amorphous InGaZnO4 (cooled at 270 K/ps), O atom (bonded to 3 In and 1 Ga at 1.87 to 2.38 Å), defect-free, quenched sample 7 / LAK on r2SCAN geometries (remark: such values missed their lab check; a learned potential made the glass) / quadrupole coupling C_Q of ¹⁷O 2.73 MHz
a-InGaZnO (In:Ga:Zn = 2:1:1), O atom (bonded to 2 In, 1 Ga and 1 Zn; 2.97 Å from the defect) at an O vacancy holding one H (charge -1; as H on metal; the missing O was bonded to 3 In and 1 Zn; nearest metals Ga at 1.6 Å, In at 1.7 Å, In at 2.4 Å, Zn at 3.0 Å and In at 3.6 Å) / HSE06 on r2SCAN geometries (remark: such values missed their lab check; a learned potential made the glass; metals trap two of the electrons, and in HSE06 such forms are almost never as stable as charge +1; the sign means little, as η is near 1) / quadrupole coupling C_Q of ¹⁷O -1.77 MHz
amorphous In-Ga-Zn oxide (In:Ga:Zn = 5:1:6), O atom (bonded to 2 In and 2 Zn; 3.24 Å from the defect) at an O vacancy holding one H (charge +1; as H on metal; the missing O was bonded to 2 In and 2 Zn; nearest metals Zn at 1.9 Å, In at 2.0 Å, In at 2.2 Å, Zn at 2.4 Å and Zn at 3.0 Å) / LAK on r2SCAN geometries (remark: such values missed their lab check; a learned potential made the glass) / quadrupole coupling C_Q of ¹⁷O 2.77 MHz